{"compound": "orthorhombic Bi2SiO5", "space_group": "Cmc21", "system": "-3% strain applied along the [100] axis", "method": "optB88-vdW", "cell volume per atom [Å^3/atom]": 14.3}
{"compound": "Cu3InC", "space_group": "Pm-3m", "method": "DFT-HSE06", "formation energy per atom [eV atom⁻¹]": 0.43}
{"compound": "TiGeO4", "space_group": "Cmmm", "system": "lattice parameters set to HfGeO4 values", "method": "DFT (LDA)", "remark": "without LO-TO splitting", "ω_max(Γ) [cm^-1]": 702}
{"compound": "ZnSc2InN", "space_group": "P4/mmm", "method": "rev-vdW-DF2", "formation energy per atom [eV atom⁻¹]": -0.81}
{"compound": "Ca2CdZnSe4", "space_group": "Amm2", "method": "DFT-r2SCAN", "D_calc [g/cm³]": 3.944, "mean nearest-neighbour (NN) spacing [Å]": 2.613, "unit-cell parameter a [Å]": 4.351, "lattice constant b [Å]": 8.735, "cell length c [Å]": 12.71, "average of the 4 shortest interatomic distances from the Ca site [Å]": 2.813}
{"compound": "MgZnSi", "space_group": "F-43m", "system": "lattice parameters set to MgZnGa values", "method": "DFT-HSE06", "lowest zone-centre optic mode frequency (negative when imaginary) [cm^-1]": 202.0}
{"compound": "IrAgCu2", "space_group": "Pmm2", "method": "DFT-PBEsol", "remark": "without LO-TO splitting", "ω_max(Γ) [cm^-1]": 235}
{"compound": "WMo2", "space_group": "P-1", "method": "optB88-vdW", "theoretical energy gap [eV]": 0.00}